Computed values

Bi<sub>2</sub>Cl<sub>5</sub>F (space group I4/mmm, #139) was studied in PET-MAD-S 1.6 (machine-learned potential) (remark: doubtful: the cell and its end members may not have kept one structure), where its energy of mixing from BiF3 and BiCl3 in the Pm-3m structure equals 11.12 meV/atom.